Calculated properties

Q: What does GGA-PBEsol give for Ba2Zn2SiIn (P-6m2)?
A: The DOS within ~0.2 eV of EF is 0.564 states/eV per atom, the G_VRH is 19.73 GPa, the E_Hill is 50.88 GPa, the second-order elastic constant C11 is 72.06 GPa, the second-order elastic constant C12 is 39.22 GPa and the second-order elastic constant C13 is 21.23 GPa.

Q: What does WC give for the Ce-Au-Al compound CeAu2Al (Fm-3m) (remark: doubtful: the average over energy may be far from the value at the Fermi level itself, and can even change the other way)?
A: The DOS within ~0.2 eV of EF is 1.284 states/eV per atom.